DFT results

We ran r²SCAN+rVV10 on the ligand transfer F* + SiCl3(CH3) → Cl* + SiFCl2(CH3), which hands Cl to a top Al atom (originally bonded to 2 O and 2 F) on fluorinated α-Al2O3(0001), with 10.2 F per nm² (1.37 nm² cell) (remark: the starting site has a lower form) and found that its length of the new Cl-Al bond in the product is 2.06 Å.